Formula  Symmetry  System  Theory  Remark  Substitution energy [eV]
MgZn3S4  Cm  Hg substituting for Zn (site 1 of 3), 1 in 12  HSE06 hybrid DFT  doubtful: it includes the strain energy of another functional's geometry  1.5
beta-PdCu  -  Au_Pd defect, 1 in 16  r2SCAN meta-GGA  -  -0.2
Hg6S5Te  C2  As substituting for S (site 3 of 3), 1 in 15  DFT-LDA  doubtful: it includes the strain energy of another functional's geometry  0.9
SrPdAuSi2  I-4m2  Ge_Si defect, 1 in 10  r2SCAN meta-GGA  -  0.0
Cd6STe5  C222  Se substituting for Te (site 1 of 3), 1 in 20  r2SCAN meta-GGA  -  -0.3
Cd2Zn5Te7  P1  Hg_Zn defect (site 2 of 5), 1 in 10  r2SCAN meta-GGA  -  0.8
Zn4SSe3  P-4m2  Cd substituting for Zn (next to 4 Se), 1 in 16  HSE06 hybrid DFT  doubtful: it includes the strain energy of another functional's geometry  0.4
Ba2GeAs2  P21/c  Sb_As defect (site 2 of 2), 1 in 16  DFT (PBEsol)  -  0.4
BaSi4O9  P-6c2  Ge_O defect (2-fold site), 1 in 18  DFT (PBEsol)  doubtful: two programs disagree under PBEsol  8.6
V7Ni  Im-3m  Co_Ni defect, 1 in 4  DFT (PBEsol)  -  -0.3
CoPt4Ni3Si8  Pm  Fe substituting for Pt (site 1 of 4), 1 in 8  SevenNet-0 (machine-learned potential)  -  0.4
Sb6S2Te7  C2/m  P substituting for Te (site 2 of 4), 1 in 21  PBEsol+D3(BJ)  doubtful: it includes the strain energy of another functional's geometry  1.1